{"formula": "tetragonal GePbCSn", "sg": "P-4m2", "case": "-2.4% biaxial (001) strain at constant perpendicular cell length", "xc": "PBE+D3(BJ)", "mean in-plane stress, positive in tension [GPa]": -3.778}